{"compound": "AgAuO2", "space_group": "Pmmm", "method": "DFT-r2SCAN", "theoretical density [g/cm3]": 9.233, "average nearest-neighbor distance ⟨dNN⟩ [Å]": 2.098, "lattice parameter a [Å]": 3.058, "b [Å]": 3.455, "c [Å]": 5.734, "Au-site bond length averaged over the 4 nearest neighbours [Å]": 2.027}
{"compound": "Mg2Hg2TeSe3", "space_group": "Fmm2", "method": "B3LYP+SOC", "Hill-averaged shear modulus GH [GPa]": 16.66, "E_Hill [GPa]": 44.06, "highest phonon frequency at q = 0 for the cell used in the calculation [cm-1]": 263.7, "excess enthalpy over a mechanical mixture of P-4m2 MgHgTe2 and P-4m2 MgHgSe2 [meV atom⁻¹]": 8.194, "polycrystalline Poisson's ratio ν (Hill average)": 0.323, "polycrystalline longitudinal sound velocity [km/s]": 3.392}